formula, symmetry, case, functional, remark, result
HfZrSn2S8, C2/m, -, PW91, doubtful: it includes the strain energy of another functional's geometry, energy of mixing from ZrSnS4 and HfSnS4 in the Imma structure -0.048 meV/atom
ordered MoSe0.5Te1.5, #156, "tellurium-site bismuth (BiTe) (site 2 of 3), x_Bi = 8.33%", rev-vdW-DF2, -, calculated widest gap near the Fermi level 0.359 eV; calculated gap between filled and empty levels 0.000 eV
CuAgBr2, #115, -, PET-MAD-S 1.6 (machine-learned potential), -, volume 26 Å³ per atom
MnVO4, Cmmm, -, GGA-PBEsol, -, energy of formation -2.1 eV per atom